crystal, system, method, remark, result
solid Sn(C4H10Se)2Cl4 (C4H10Se has SMILES CC[Se]CC), "molecular crystal, space group P21/c, 2 formula units per primitive cell", PBE0-D4//rev-vdW-DF2, "the same calculation in rev-vdW-DF2 missed its lab check on differences between like compounds; melting and decomposition are ignored; this method overstates metal-organics' vapor pressures, on average over tenfold", log10(p_vap/Pa) at 25 °C -5.6; log10(p_vap/Pa) at 175 °C 2.6; log10(p_vap/Pa) at 225 °C 4.2; log10(p_vap/Pa) at 275 °C 5.5; T_sub at a vapor pressure of 1 Torr 436 K
solid MoOF4, "chain structure, space group P21/c, 8 formula units per primitive cell", r2SCAN-D4//rev-vdW-DF2, the same calculation in rev-vdW-DF2 missed its lab check on differences between like compounds; melting and decomposition are ignored, log10(p_vap/Pa) at -75 °C -3.8; log10(p_vap/Pa) at -25 °C -0.1; log10(p_vap/Pa) at 25 °C 2.4; T_sub at a vapor pressure of 1 Torr 292 K
solid Ti2(C6H18N4Si)2(NMe2)4 (C6H18N4Si has SMILES CN(C)[Si]([N-2])(N(C)C)N(C)C), "crystal of discrete molecules packed in P-1, 1 f.u. in the primitive cell", r2SCAN+rVV10//rev-vdW-DF2, the same calculation in rev-vdW-DF2 missed its lab check on differences between like compounds; melting and decomposition are ignored, log10(p_vap/Pa) at 25 °C -10.8; log10(p_vap/Pa) at 150 °C -1.8; log10(p_vap/Pa) at 200 °C 0.5; log10(p_vap/Pa) at 250 °C 2.3; T_sub at a vapor pressure of 1 Torr 517 K
solid Zr(C8H16NO)4 (C8H16NO has SMILES CC(C)N=C([O-])C(C)(C)C), "molecular crystal, space group Cc, 2 formula units per primitive cell", r2SCAN-D4//rev-vdW-DF2, "the same calculation in rev-vdW-DF2 missed its lab check on differences between like compounds; melting and decomposition are ignored; this method overstates metal-organics' vapor pressures, on average over tenfold", log10(p_vap/Pa) at 25 °C -4.8; log10(p_vap/Pa) at 200 °C 3.7; log10(p_vap/Pa) at 250 °C 5.1; log10(p_vap/Pa) at 300 °C 6.2; T_sub at a vapor pressure of 1 Torr 426 K